DFT results

Calculations on the band of the bend of OH bonded to Hf (2 modes per cell) at the reacting site before the step Hf-O-H* + Ti(OMe)4 → Hf-O-Ti(OMe)3* + MeOH (earlier: HfCl4 binds at O-H and loses Cl as HCl, then H2O replaces the grafted group's Cl with OH, releasing HCl (three times)) on α-cristobalite SiO2(101) surface with 4.9 single silanol groups per nm² (cell area 1.6 nm²) with rev-vdW-DF2 (remark: not checked against measurements; less sure, as it couples to atoms that were held) yield an absolute IR intensity A per cell (E-field perpendicular to the surface) of 4.1 km/mol.